Simulation summary

Task: estimate the PBEsol on HSE06 geometries result for a complex of a C atom occupying a N lattice site and a Sc atom occupying an Al lattice site in AlN (charge 0, spin 1/2, about C3v symmetry, nucleus: Al with 4 N at 1.90 to 1.91 Å, 2.84 Å from the atom with the most spin) (remark: the isotropic part lacks core polarization).
Answer: ²⁷Al Fermi contact coupling A_iso 6.71 MHz and ²⁷Al dipolar hyperfine coupling b (A∥ = a_iso + 2b) 0.49 MHz